According to DFT (PBE), TaWMo6 (Pm) (+1% biaxial strain in the (001) plane) has a density of states within about 0.2 eV of the Fermi energy of 0.553 states/eV per atom.
According to DFT (PBEsol), NaYBi6 (P4/mmm) (-3% biaxial strain in the (001) plane, other dimensions held) has a density of states within about 0.2 eV of the Fermi energy of 0.460 states/eV per atom and a mean in-plane stress σ∥ (positive = tensile) of -3.907 GPa.